Simulation summary

When the HfZr4CN4(010) surface in Imm2, No. 44 (t_film = 6.8 Å) is calculated with PET-OMAD-S (machine-learned potential), the surface energy is 1.5 J/m2.